Calculated properties

Formula & Symmetry & Case & Theory & Cell volume per atom [A^3/atom] \\
\hline
InZnTi$_4$O$_2$ & P$\bar{6}$m2 & biaxially strained by -2.4% in the (10$\bar{1}$0) plane & r²SCAN & 13.2 \\